Simulation summary

Compound & Space group & Case & Theory & Remark & Result \\
\hline
bare Cu(111) & - & C atom (bonded to 3 H and N; one of 3 alike) of intact adsorbed NMe3, coverage 1.14 per nm² & RPBE ΔSCF on r2SCAN+rVV10 geometries & not checked against measurements & core-level C 1s binding-energy shift (relative to C bonded to 3 H and N in gaseous NMe3, after adding the adsorbate-free surface's work function) -0.91 eV \\
dissociation of gaseous SeOCl⁺ into SeO and Cl⁺ & - & - & ωB97M-V//ωB97X-D3(BJ) & not checked against measurements & dissociation energy at 0 K 5.71 eV \\
ZnGaInO$_4$ & P2/m & Zn$_\text{Ga}$–H$_\text{i}$, Ga and Zn ordered in rows, charge +1, spin 1/2, about C1 symmetry, nucleus: Zn with 5 O at 1.93 to 2.17 Å, part of the defect, 2.06 Å from the atom with the most spin & PBEsol on HSE06 geometries & - & quadrupole coupling eQVzz/h of ⁶⁷Zn 14.5 MHz; net spin on the atom (in its Voronoi cell) 0.007 electrons \\
Zr$_5$Sb$_4$ & P6$_3$/mcm & DFT-r2SCAN optimised crystal structure & HSE06 & - & mean Fermi velocity 4.34 ×10⁵ m/s \\